{"compound": "MoSi2 thermal ALD with alternating MoI4 and SiH3N(CH3)2 pulses, MoI4 first, on Si-terminated tetragonal MoSi2(112)", "system": "doses: 10 Pa for 2 s then 100 Pa for 10 s, with 5 s purges", "method": "a mean-field microkinetic model on RPBE//rev-vdW-DF2 (worse than guessing on published processes)", "remark": "this model missed its lab check; growth from the precursor alone may be false; some by-products' volatility is assumed; saturation is unsure, as dense layers rebuild the surface; unlimited, CVD-like growth from an endless supply of gas, off the film's composition", "net Mo GPC at 400 °C [atoms/nm²]": 2.5, "net Si GPC at 400 °C [atoms/nm²]": 0.24}
{"compound": "thermal ALD of molybdenum films on Mo(110) from MoO2Cl2, with H2 as the second reactant", "system": "doses: 10 Pa for 2 s then 100 Pa for 10 s, with 5 s purges", "method": "a mean-field microkinetic model on optB88-vdW//rev-vdW-DF2 (worse than guessing on published processes)", "remark": "this model missed its lab check; saturation is unsure, as dense layers rebuild the surface; no growth of Mo; that may be false, as this functional puts deposition too far uphill; not yet steady", "net Mo GPC at 100 °C [atoms/nm²]": 0.00}
{"compound": "thermal atomic layer deposition of Mo3Si from MoI4 followed by SiH3N(CH3)2 on the Si-terminated Mo3Si(110) surface", "system": "doses: 10 Pa for 2 s then 100 Pa for 10 s, with 5 s purges", "method": "a mean-field microkinetic model on RPBE//rev-vdW-DF2 (worse than guessing on published processes)", "remark": "this model missed its lab check; growth from the precursor alone may be false; some by-products' volatility is assumed; saturation is unsure, as dense layers rebuild the surface; unlimited, CVD-like growth from an endless supply of gas, off the film's composition; the amount may depend on the film's assumed reach", "net Mo GPC at 200 °C [atoms/nm²]": 38, "net Si GPC at 200 °C [atoms/nm²]": 76}